First-principles data

- hexagonal La2O3, pair made of a substitutional N impurity at the O site and a substitutional Zr impurity at the La site (N_O–Zr_La), charge 0, at a 4-fold site of O, C3v symmetry, local vibrational mode: the highest of 2, mainly a stretch of Zr-N: DFT-r2SCAN proportion of the vibrational mode's kinetic energy localised on the nitrogen of the defect 0.68, fraction of the mode's kinetic energy on an O atom 2.79 Å from the defect's N (largest fraction among 3 such atoms) 0.08, fraction of the mode's kinetic energy on an O atom 2.79 Å from the defect's N (2nd largest fraction among 3 such atoms) 0.08, kinetic energy distribution (KED) fraction for the 3rd most contributing of 3 O atoms located 2.79 Å from the defect N 0.08, fractional contribution to the mode kinetic energy from a Zr neighbour 1.97 Å away from the N of the defect 0.05, vibration angle of the defect's N atom with respect to the c-axis 0 °
- HfO2 (Pca21), pair made of a substitutional C impurity at the O site and H in an interstitial position (C_O–H_i), charge +3, at a 3-fold site of O, C1 symmetry, local vibrational mode: the 3rd highest of 5, a bend or wag of H across its bond to C: DFT-r2SCAN proportion of the vibrational mode's kinetic energy localised on the hydrogen of the defect 0.74, proportion of the vibrational mode's kinetic energy localised on the carbon of the defect 0.19, fraction of the mode's kinetic energy on one O atom 1.46 Å from the defect C atom 0.04, fraction of the mode's kinetic energy on one O atom 1.44 Å from the defect C atom 0.03
- cubic GaAs, pair made of a substitutional S impurity at the As site and a substitutional Si impurity at the Ga site (S_As–Si_Ga), charge 0, C3v symmetry, local vibrational mode: the highest of 3, shared by the defect's S and Si, 2-fold degenerate: DFT-r2SCAN proportion of the vibrational mode's kinetic energy localised on the sulfur of the defect 0.59, proportion of the vibrational mode's kinetic energy localised on the silicon of the defect 0.17, kinetic energy fraction of the mode localised on the largest contributor of the 3 Ga neighbours at 2.34 Å from the defect S 0.04, mode KE fraction on one Ga at 2.34 Å from defect S (2nd highest of 3 values) 0.04, 3rd largest fractional contribution to the mode kinetic energy among the 3 Ga neighbors 2.34 Å away from the S of the defect 0.04, kinetic energy distribution (KED) fraction for the more strongly contributing of 2 As atoms located 2.44 Å from the defect Si 0.02
- cubic BN, pair made of a substitutional Si impurity at the B site and H in an interstitial position (Si_B–H_i), charge 0, C3v symmetry, local vibrational mode: the highest of 2, mainly a stretch of Si-H: DFT-r2SCAN proportion of the vibrational mode's kinetic energy localised on the hydrogen of the defect 0.97, vibration angle of the defect's H atom from a ⟨111⟩ direction 0 °
- 2H-WSe2 (P63/mmc), pair made of a substitutional O impurity at the Se site and a substitutional P impurity at the Se site (O_Se–P_Se), 2H polytype, at the measured lattice, charge 0, C1 symmetry, local vibrational mode: the 6th highest of 7, mainly a stretch of W-P: DFT-r2SCAN proportion of the vibrational mode's kinetic energy localised on the phosphorus of the defect 0.87, fractional contribution to the mode kinetic energy from a W neighbour 2.42 Å away from the P of the defect 0.10, vibration angle of the defect's P atom with respect to the c-axis 70 °
- zinc blende InP (F-43m), pair made of a substitutional Be impurity at the In site and a substitutional Mg impurity at the In site (Be_In–Mg_In), charge 0, Cs symmetry, local vibrational mode: the 4th highest of 11 found about its light atoms, mainly a stretch of P-Mg: DFT-r2SCAN (remark: the defect has a further local mode, which wasn't calculated; further local modes may be missing) proportion of the vibrational mode's kinetic energy localised on the magnesium of the defect 0.45, fractional contribution to the mode kinetic energy from a P neighbour 2.50 Å away from the Mg of the defect 0.28, kinetic energy fraction of the mode localized on the larger contributor of the 2 P neighbors at 2.47 Å from the defect Mg 0.10, mode KE fraction on one P at 2.47 Å from defect Mg (lower of 2 values) 0.10, vibration angle of the defect's Mg atom from a ⟨111⟩ direction 23 °
- periclase (MgO), pair made of a substitutional N impurity at the O site and a substitutional Na impurity at the Mg site (N_O–Na_Mg), charge +4, Cs symmetry, local vibrational mode: the 2nd highest of 3: DFT-r2SCAN proportion of the vibrational mode's kinetic energy localised on the nitrogen of the defect 0.57, kinetic energy distribution (KED) fraction for the more strongly contributing of 2 O atoms located 1.43 Å from the defect N 0.10, fraction of the mode's kinetic energy on an O atom 1.43 Å from the defect's N (smaller fraction of 2 such atoms) 0.10, fraction of the mode's kinetic energy on one O atom 1.47 Å from the defect N atom 0.04, kinetic energy fraction of the mode localized on the larger contributor of the 2 Mg neighbors at 2.16 Å from the defect N 0.03, mode KE fraction on one Mg at 2.16 Å from defect N (lower of 2 values) 0.03
- α-Al2O3 (R-3c), Si on Al's site next to interstitial O, charge +1, C1 symmetry, local vibrational mode: the 2nd highest of 2, shared by the defect's O and Si: DFT-r2SCAN proportion of the vibrational mode's kinetic energy localised on the silicon of the defect 0.36, proportion of the vibrational mode's kinetic energy localised on the oxygen of the defect 0.16, fraction of the mode's kinetic energy on one O atom 1.41 Å from the defect O atom 0.13, fraction of the mode's kinetic energy on one O atom 1.71 Å from the defect Si atom 0.12, vibration angle of the defect's Si atom with respect to the c-axis 44 °
- diamond-cubic Ge, pair made of substitutional C and substitutional N (C_Ge–N_Ge), at the measured lattice, charge 0, C3v symmetry, local vibrational mode: the 2nd highest of 3, 2-fold degenerate: DFT-r2SCAN (remark: the cell may be too small) proportion of the vibrational mode's kinetic energy localised on the nitrogen of the defect 0.92, kinetic energy fraction of the mode localized on the larger contributor of the 2 Ge neighbors at 1.95 Å from the defect N 0.03, mode KE fraction on one Ge at 1.95 Å from defect N (lower of 2 values) 0.03, fractional contribution to the mode kinetic energy from a Ge neighbour 1.96 Å away from the N of the defect 0.03
- hexagonal GaN, pair made of a substitutional Fe impurity at the Ga site and a substitutional Li impurity at the Ga site (Fe_Ga–Li_Ga), charge -2, Cs symmetry, local vibrational mode: the 3rd highest of 9, mainly a stretch of N-Li, in a phonon gap: DFT-r2SCAN proportion of the vibrational mode's kinetic energy localised on the lithium of the defect 0.54, kinetic energy distribution (KED) fraction for the more strongly contributing of 2 N atoms located 2.02 Å from the defect Li 0.27, fraction of the mode's kinetic energy on an N atom 2.02 Å from the defect's Li (smaller fraction of 2 such atoms) 0.06, vibration angle of the defect's Li atom with respect to the c-axis 81 °
- bixbyite In2O3 (Ia-3), substitutional Al impurity at the In site (Al_In), charge +1, C2 symmetry, local vibrational mode: the 2nd highest of 2, mostly of atoms other than the defect's Al, in a phonon gap: DFT-r2SCAN (remark: may lie within the host's longitudinal optical band) kinetic energy distribution (KED) fraction for the more strongly contributing of 2 O atoms located 1.93 Å from the defect Al 0.30, fraction of the mode's kinetic energy on an O atom 1.93 Å from the defect's Al (smaller fraction of 2 such atoms) 0.28, kinetic energy distribution (KED) fraction for the more strongly contributing of 2 O atoms located 2.00 Å from the defect Al 0.04, kinetic energy distribution (KED) fraction for the more strongly contributing of 2 O atoms located 1.99 Å from the defect Al 0.04, fraction of the mode's kinetic energy on an O atom 1.99 Å from the defect's Al (smaller fraction of 2 such atoms) 0.04, fraction of the mode's kinetic energy on an O atom 2.00 Å from the defect's Al (smaller fraction of 2 such atoms) 0.04
- zinc blende GaP, pair made of a substitutional N impurity at the P site and a substitutional O impurity at the P site (N_P–O_P), charge +1, Cs symmetry, local vibrational mode: the highest of 6, mainly a stretch of Ga-N: DFT-r2SCAN proportion of the vibrational mode's kinetic energy localised on the nitrogen of the defect 0.91, fractional contribution to the mode kinetic energy from a Ga neighbour 1.96 Å away from the N of the defect 0.07, vibration angle of the defect's N atom from a ⟨111⟩ direction 19 °
- zinc blende AlAs (F-43m), substitutional O impurity at the As site (O_As), charge -1, Cs symmetry, local vibrational mode: the 7th highest of 8, mostly of atoms other than the defect's O, in a phonon gap: DFT-r2SCAN fraction of the mode's kinetic energy on one Al atom 1.98 Å from the defect O atom 0.29, mode kinetic energy fraction on the top contributor of 3 nearby As atoms 0.08, proportion of the vibrational mode's kinetic energy localised on the oxygen of the defect 0.06, fraction of the mode's kinetic energy on a nearby As atom (2nd largest contribution among 3 such atoms) 0.06, fraction of the mode's kinetic energy on one Al atom 1.85 Å from the defect O atom 0.03, fraction of the mode's kinetic energy on a nearby As atom (3rd largest contribution among 3 such atoms) 0.03
- zinc-blende SiGe (F-43m), P on Ge's site next to interstitial O, an ordered alloy, charge +1, Cs symmetry, local vibrational mode: the 4th highest of 7: DFT-r2SCAN fractional contribution to the mode kinetic energy from a Ge neighbour 1.80 Å away from the O of the defect 0.04, vibration angle of the defect's P atom from a ⟨100⟩ direction 10 °
- hexagonal GeO2, pair made of a substitutional F impurity at the O site and a substitutional Si impurity at the Ge site (F_O–Si_Ge), charge +1, C1 symmetry, local vibrational mode: the 6th highest of 9, in a phonon gap: DFT-r2SCAN fraction of the mode's kinetic energy on an O atom 1.62 Å from the defect's Si (largest fraction among 3 such atoms) 0.17, fraction of the mode's kinetic energy on an O atom 1.62 Å from the defect's Si (2nd largest fraction among 3 such atoms) 0.14, proportion of the vibrational mode's kinetic energy localised on the silicon of the defect 0.12, kinetic energy fraction of the mode localized on an O atom near the defect 0.12, fractional contribution to the mode kinetic energy from a Ge neighbour 3.18 Å away from the F of the defect 0.09, kinetic energy fraction of the mode localized on a Ge atom near the defect 0.07
- wurtzite BeO, pair made of H in an interstitial position and H in an interstitial position (H_i–H_i), charge 0, C3v symmetry, local vibrational mode: the 2nd highest of 3, mainly a rattling of the whole H2 molecule, 2-fold degenerate: DFT-r2SCAN kinetic energy distribution (KED) fraction for one of the two H atoms in the defect 0.79, fraction of the mode's kinetic energy on the other of the two defect H atoms 0.13
- fluorite CaF2, pair made of the Ca vacancy and H in an interstitial position (V_Ca–H_i), charge -1, C2v symmetry, local vibrational mode: the highest of 4, a bend or wag of H across its bonds to F and F: DFT-r2SCAN proportion of the vibrational mode's kinetic energy localised on the hydrogen of the defect 0.97, vibration angle of the defect's H atom from a ⟨110⟩ direction 10 °
- ordered Hf0.5Zr0.5O2 (Pc), pair made of a substitutional Ti impurity at the Hf site and H in an interstitial position (Ti_Hf–H_i), polar orthorhombic phase, Hf and Zr in alternate (001) planes, charge -3, C1 symmetry, local vibrational mode: the 2nd highest of 3: DFT-r2SCAN proportion of the vibrational mode's kinetic energy localised on the hydrogen of the defect 0.98
- 4H-SiC (P63mc), Mg on Si's site next to Si on C's site, 4H polytype, charge -1, C3v symmetry, local vibrational mode: the 4th highest of 4, mostly of atoms other than the defect's Mg, in a phonon gap: DFT-r2SCAN kinetic energy fraction of the mode localised on the largest contributor of the 3 C neighbours at 2.03 Å from the defect Mg 0.21, mode KE fraction on one C at 2.03 Å from defect Mg (2nd highest of 3 values) 0.18, 3rd largest fractional contribution to the mode kinetic energy among the 3 C neighbors 2.03 Å away from the Mg of the defect 0.15, fractional contribution to the mode kinetic energy from a C neighbour 2.40 Å away from the Mg of the defect 0.13, fractional contribution to the mode kinetic energy from a Si neighbour 2.63 Å away from the Mg of the defect 0.04, kinetic energy fraction of the mode localized on the larger contributor of the 2 Si neighbors at 2.62 Å from the defect Mg 0.04
- zircon-type HfSiO4, pair made of a Si-on-Hf antisite defect and a Si-on-Hf antisite defect (Si_Hf–Si_Hf), charge +3, C1 symmetry, local vibrational mode: the 4th highest of 4 found about its light atoms, in a phonon gap: DFT-r2SCAN (remark: further local modes may be missing; may lie within the host's longitudinal optical band) kinetic energy fraction of the mode localized on a Si atom near the defect 0.24, kinetic energy distribution (KED) fraction for one of the two Si atoms in the defect 0.21, fraction of the mode's kinetic energy on one O atom 1.61 Å from the defect Si atom 0.16, fraction of the mode's kinetic energy on one O atom 1.72 Å from the defect Si atom 0.07, fraction of the mode's kinetic energy on one O atom 1.64 Å from the defect Si atom 0.04, fraction of the mode's kinetic energy on one O atom 1.60 Å from the defect Si atom 0.03
- zincite (ZnO), pair made of a substitutional Na impurity at the Zn site and Li in an interstitial position (Na_Zn–Li_i), charge 0, Cs symmetry, local vibrational mode: the 2nd highest of 2: DFT-r2SCAN (remark: the structure may be metastable in r2SCAN; may lie within the host's longitudinal optical band) kinetic energy distribution (KED) fraction for the more strongly contributing of 2 O atoms located 1.86 Å from the defect Li 0.25, fraction of the mode's kinetic energy on an O atom 1.86 Å from the defect's Li (smaller fraction of 2 such atoms) 0.25, proportion of the vibrational mode's kinetic energy localised on the lithium of the defect 0.16
- zinc-blende GaSb (F-43m), vacancy of Sb next to interstitial H, charge 0, Cs symmetry, local vibrational mode: the 2nd highest of 3, a bend or wag of H across its bond to Ga: DFT-r2SCAN proportion of the vibrational mode's kinetic energy localised on the hydrogen of the defect 0.98, vibration angle of the defect's H atom from a ⟨110⟩ direction 10 °
- 2H-WS2 (P63/mmc), pair made of a substitutional C impurity at the S site and a substitutional C impurity at the S site (C_S–C_S), 2H polytype, at the measured lattice, charge -1, D3h symmetry, local vibrational mode: the highest of 5, shared by the defect's C and C, 2-fold degenerate: DFT-r2SCAN fraction of the mode's kinetic energy on the other of the two defect C atoms 0.48, kinetic energy distribution (KED) fraction for one of the two C atoms in the defect 0.46